DFT results

TiPtAl2 (space group P4/mmm)
functional: r²SCAN
bulk modulus K: 152 GPa

Z phase (TaCrN)
functional: r²SCAN
bulk modulus K: 320 GPa

NdCN2F (space group Cmcm)
functional: SevenNet-0 (machine-learned potential)
bulk modulus K: 80 GPa

LiMgSeH (space group R-3m)
functional: PET-OMat-S (machine-learned potential)
bulk modulus K: 28 GPa

FeRhPd2 (space group No. 123), lattice parameters set to FeRhNi2 values
functional: GGA-PBEsol
bulk modulus K: 473 GPa

TiCo5 (space group No. 216)
functional: SevenNet-l3i5 (machine-learned potential)
bulk modulus K: 194 GPa

AgBGeS4 (space group No. 82)
functional: GGA-PBEsol
bulk modulus K: 58 GPa

ZrNi2As2 (space group No. 139)
functional: PET-OMat-S (machine-learned potential)
bulk modulus K: 141 GPa

RhGa2 (space group No. 225), lattice parameters set to RhSn2 values
functional: LDA
bulk modulus K: 23 GPa

Tl2BiSbO8 (space group No. 71)
functional: GGA-PBEsol
remark: doubtful: the cell is unstable against strain in DFT
bulk modulus K: 128 GPa

TiAlRu (space group No. 51)
functional: PET-OMAD-S (machine-learned potential)
bulk modulus K: 143 GPa

NiGe2 (space group No. 12)
functional: GGA-PBEsol
bulk modulus K: 121 GPa

Ca4PS2Cl (space group No. 139)
functional: PET-OMAD-S (machine-learned potential)
bulk modulus K: 52 GPa

CoPt5 (space group No. 65)
functional: PET-OMat-S (machine-learned potential)
bulk modulus K: 219 GPa

KTlI2 (space group No. 166)
functional: SOGGA11-X
bulk modulus K: 14 GPa

In3ScO6 (space group No. 148), lattice parameters set to Y3ScO6 values
functional: r²SCAN
bulk modulus K: 108 GPa